Compound; Symmetry; Theory; Result
orthorhombic Pd8GaAl2; Immm, No. 71; DFT-r2SCAN; "unscreened plasma energy of free electrons 4.62 eV; least unscreened plasma energy over polarisations 4.11 eV; plasmonic quality −ε1/ε2 at 633 nm 0.35; sunlight absorbed by an opaque piece 35 %; daylight through a 10 nm film 23 %; width of hyperbolic range 0.00 eV"
FeTe2O5; Pna21; r2SCAN+U; bulk modulus 64 GPa
orthorhombic Tl2HgCl3F; Immm, No. 71; r2SCAN+rVV10; volume 26.8 Å³/atom
fluorite-type CuAl2; -; DFT-r2SCAN; "reflectance (450 nm) 63 %; reflectance (550 nm) 33 %; reflectance (633 nm) 25 %; reflectance (650 nm) 32 %"
orthorhombic MnRhP2; Pmc2_1, No. 26; DFT-r2SCAN; net moment 0.00 μB/atom
tetragonal Pu5Os3; I4/mcm, No. 140; DFT-r2SCAN; mean interband ε2 from 800 to 2500 nm 59
tetragonal Sr4ZnAl; P4/mmm, No. 123; DFT-r2SCAN; "mean Bader basin volume (Sr) 30.0 Å³; mean Bader basin volume (Zn) 54.7 Å³; mean Bader basin volume (Al) 54.2 Å³"
triclinic RbSb2(PO4)(SO4)2; P-1, No. 2; DFT-r2SCAN; "elastic constant (C45) -1.9 GPa; elastic constant (C46) -0.1 GPa; elastic constant (C56) -5.7 GPa"